DFT results

r2SCAN gives InTi4N (space group Cmcm, No. 63) a ρλ product along the least favorable axis of 38.8 ×10⁻¹⁶ Ω m² and a current spin polarization of -9 %.